DFT results

vdW-DF-C09 gives CdNbPd2 (space group P4/mmm) a volume per atom of 16.2 Å³ per atom.